Relaxed structures from a DFT study of Al(CH3)2 adsorbed on Al-terminated NiAl(100)

They can include metastable forms and reference structures, such as a clean host or a free molecule. Learned potentials proposed many of the starting structures, and made any amorphous part.

A slab (Al49C2H6Ni36), relaxed in rev-vdW-DF2 with the first 48 atoms held:
93
Lattice="10.3862 0 0 -3.9947 9.5872 0 0 0 27.5" pbc="T T F"
Al 1.997 0.4 6
Al 5.992 1.198 6
Al -0.399 1.997 6
Al 3.595 2.796 6
Al 7.59 3.595 6
Al 1.198 4.394 6
Al 5.193 5.193 6
Al -1.198 5.992 6
Al 2.796 6.791 6
Al 6.791 7.59 6
Al 0.399 8.389 6
Al 4.394 9.188 6
Ni 0 0 7.44
Ni 3.995 0.799 7.44
Ni 7.989 1.598 7.44
Ni 1.598 2.397 7.44
Ni 5.593 3.196 7.44
Ni -0.799 3.995 7.44
Ni 3.196 4.794 7.44
Ni 7.19 5.593 7.44
Ni 0.799 6.392 7.44
Ni 4.794 7.19 7.44
Ni -1.598 7.989 7.44
Ni 2.397 8.788 7.44
Al 1.997 0.4 8.881
Al 5.992 1.198 8.881
Al -0.399 1.997 8.881
Al 3.595 2.796 8.881
Al 7.59 3.595 8.881
Al 1.198 4.394 8.881
Al 5.193 5.193 8.881
Al -1.198 5.992 8.881
Al 2.796 6.791 8.881
Al 6.791 7.59 8.881
Al 0.399 8.389 8.881
Al 4.394 9.188 8.881
Ni 0 0 10.321
Ni 3.995 0.799 10.321
Ni 7.989 1.598 10.321
Ni 1.598 2.397 10.321
Ni 5.593 3.196 10.321
Ni -0.799 3.995 10.321
Ni 3.196 4.794 10.321
Ni 7.19 5.593 10.321
Ni 0.799 6.392 10.321
Ni 4.794 7.19 10.321
Ni -1.598 7.989 10.321
Ni 2.397 8.788 10.321
Al 1.983 0.392 11.751
Al 6.005 1.224 11.772
Al -0.396 1.974 11.778
Al 3.609 2.813 11.764
Al 7.603 3.572 11.786
Al 1.224 4.397 11.781
Al 5.169 5.194 11.755
Al -1.197 5.981 11.757
Al 2.795 6.801 11.788
Al 6.77 7.602 11.773
Al 0.396 8.381 11.753
Al 4.391 9.19 11.798
Ni 7.149 5.581 13.103
Ni 3.988 0.796 13.172
Ni 1.637 2.365 13.195
Ni -0.772 3.994 13.212
Ni -1.619 7.97 13.169
Ni 2.333 8.848 13.229
Ni 8.014 1.607 13.335
Ni 5.613 3.255 13.275
Ni 3.249 4.824 13.315
Ni 0.769 6.389 13.261
Ni 4.821 7.148 13.296
Ni 6.392 9.543 13.32
Al 2.03 0.378 14.605
Al 5.961 1.244 14.616
Al -0.338 2.009 14.613
Al 3.602 2.762 14.586
Al 1.224 4.374 14.62
Al -1.238 5.984 14.614
Al 2.753 6.853 14.598
Al 0.344 8.403 14.604
Al 4.361 9.146 14.628
Al 7.655 3.63 14.71
Al 5.24 5.197 14.736
Al 6.864 7.557 14.717
Al 7.308 5.577 16.585
H 3.994 5.234 16.661
C 5.082 5.158 16.858
H 5.23 4.192 17.363
H 5.246 5.983 17.572
C 7.79 5.625 18.499
H -1.501 5.674 18.601
H 7.441 4.725 19.029
H 7.365 6.506 19.006

A slab (Al49C2H6Ni36), relaxed in rev-vdW-DF2 with the first 48 atoms held:
93
Lattice="10.3862 0 0 -3.9947 9.5872 0 0 0 27.5" pbc="T T F"
Al 1.997 0.4 6
Al 5.992 1.198 6
Al -0.399 1.997 6
Al 3.595 2.796 6
Al 7.59 3.595 6
Al 1.198 4.394 6
Al 5.193 5.193 6
Al -1.198 5.992 6
Al 2.796 6.791 6
Al 6.791 7.59 6
Al 0.399 8.389 6
Al 4.394 9.188 6
Ni 0 0 7.44
Ni 3.995 0.799 7.44
Ni 7.989 1.598 7.44
Ni 1.598 2.397 7.44
Ni 5.593 3.196 7.44
Ni -0.799 3.995 7.44
Ni 3.196 4.794 7.44
Ni 7.19 5.593 7.44
Ni 0.799 6.392 7.44
Ni 4.794 7.19 7.44
Ni -1.598 7.989 7.44
Ni 2.397 8.788 7.44
Al 1.997 0.4 8.881
Al 5.992 1.198 8.881
Al -0.399 1.997 8.881
Al 3.595 2.796 8.881
Al 7.59 3.595 8.881
Al 1.198 4.394 8.881
Al 5.193 5.193 8.881
Al -1.198 5.992 8.881
Al 2.796 6.791 8.881
Al 6.791 7.59 8.881
Al 0.399 8.389 8.881
Al 4.394 9.188 8.881
Ni 0 0 10.321
Ni 3.995 0.799 10.321
Ni 7.989 1.598 10.321
Ni 1.598 2.397 10.321
Ni 5.593 3.196 10.321
Ni -0.799 3.995 10.321
Ni 3.196 4.794 10.321
Ni 7.19 5.593 10.321
Ni 0.799 6.392 10.321
Ni 4.794 7.19 10.321
Ni -1.598 7.989 10.321
Ni 2.397 8.788 10.321
Al 6.8 7.603 11.735
Al 4.403 9.201 11.735
Al 2.002 0.421 11.789
Al 5.976 1.206 11.756
Al -0.38 2.009 11.789
Al 3.588 2.796 11.79
Al 7.584 3.601 11.768
Al 1.201 4.387 11.79
Al 5.173 5.176 11.761
Al -1.186 5.98 11.755
Al 2.789 6.766 11.761
Al 0.407 8.386 11.768
Ni 4.81 7.215 13.143
Ni 0.005 0.008 13.199
Ni 7.967 1.604 13.171
Ni 7.151 5.626 13.157
Ni -1.583 7.97 13.174
Ni 2.443 8.766 13.157
Ni 3.988 0.804 13.266
Ni 5.59 3.19 13.313
Ni -0.791 3.99 13.264
Ni 3.185 4.776 13.302
Ni 0.794 6.386 13.311
Ni 1.608 2.41 13.399
Al 6.044 1.134 14.571
Al 7.584 3.632 14.616
Al 5.204 5.261 14.592
Al -1.278 6.012 14.57
Al 2.853 6.828 14.591
Al 6.771 7.598 14.594
Al 0.437 8.396 14.614
Al 4.41 9.172 14.594
Al 1.996 0.243 14.679
Al -0.544 1.938 14.679
Al 3.669 2.787 14.689
Al 1.164 4.459 14.686
Al 1.54 2.316 16.164
H 4.431 1.974 16.931
C 3.633 2.729 16.859
C 1.135 4.41 16.856
H 0.152 4.905 16.906
H 4.051 3.729 17.069
H 1.929 5.14 17.081
H 1.095 3.744 17.746
H 3.012 2.497 17.751

A slab (Al49C2H6Ni36), relaxed in rev-vdW-DF2 with the first 48 atoms held:
93
Lattice="10.3862 0 0 -3.9947 9.5872 0 0 0 27.5" pbc="T T F"
Al 1.997 0.4 6
Al 5.992 1.198 6
Al -0.399 1.997 6
Al 3.595 2.796 6
Al 7.59 3.595 6
Al 1.198 4.394 6
Al 5.193 5.193 6
Al -1.198 5.992 6
Al 2.796 6.791 6
Al 6.791 7.59 6
Al 0.399 8.389 6
Al 4.394 9.188 6
Ni 0 0 7.44
Ni 3.995 0.799 7.44
Ni 7.989 1.598 7.44
Ni 1.598 2.397 7.44
Ni 5.593 3.196 7.44
Ni -0.799 3.995 7.44
Ni 3.196 4.794 7.44
Ni 7.19 5.593 7.44
Ni 0.799 6.392 7.44
Ni 4.794 7.19 7.44
Ni -1.598 7.989 7.44
Ni 2.397 8.788 7.44
Al 1.997 0.4 8.881
Al 5.992 1.198 8.881
Al -0.399 1.997 8.881
Al 3.595 2.796 8.881
Al 7.59 3.595 8.881
Al 1.198 4.394 8.881
Al 5.193 5.193 8.881
Al -1.198 5.992 8.881
Al 2.796 6.791 8.881
Al 6.791 7.59 8.881
Al 0.399 8.389 8.881
Al 4.394 9.188 8.881
Ni 0 0 10.321
Ni 3.995 0.799 10.321
Ni 7.989 1.598 10.321
Ni 1.598 2.397 10.321
Ni 5.593 3.196 10.321
Ni -0.799 3.995 10.321
Ni 3.196 4.794 10.321
Ni 7.19 5.593 10.321
Ni 0.799 6.392 10.321
Ni 4.794 7.19 10.321
Ni -1.598 7.989 10.321
Ni 2.397 8.788 10.321
Al 2 0.377 11.778
Al 6.006 1.216 11.764
Al -0.386 1.975 11.786
Al 3.62 2.799 11.781
Al 7.566 3.597 11.755
Al 1.2 4.383 11.757
Al 5.191 5.203 11.788
Al -1.219 6.004 11.773
Al 2.793 6.783 11.753
Al 6.787 7.592 11.798
Al 0.386 8.382 11.751
Al 4.407 9.213 11.773
Ni -0.84 3.984 13.103
Ni 4.034 0.767 13.194
Ni 1.625 2.396 13.212
Ni 0.778 6.372 13.169
Ni 4.73 7.25 13.229
Ni 2.39 8.785 13.172
Ni 0.025 0.01 13.335
Ni 8.01 1.658 13.276
Ni 5.646 3.226 13.314
Ni 3.166 4.79 13.261
Ni 7.217 5.551 13.296
Ni -1.598 7.946 13.319
Al 2.059 0.412 14.613
Al 5.998 1.163 14.586
Al 3.621 2.776 14.62
Al 1.158 4.387 14.614
Al 5.15 5.255 14.599
Al 2.741 6.805 14.604
Al 6.758 7.55 14.628
Al 0.432 8.367 14.605
Al 4.363 9.234 14.616
Al -0.334 2.034 14.711
Al 7.637 3.601 14.736
Al -1.126 5.961 14.716
Al -0.683 3.986 16.585
H 6.391 3.609 16.657
C 7.479 3.562 16.858
H 7.645 2.604 17.374
H 7.624 4.397 17.563
C -0.207 4.043 18.5
H 0.886 4.112 18.604
H -0.542 3.137 19.029
H -0.648 4.916 19.005
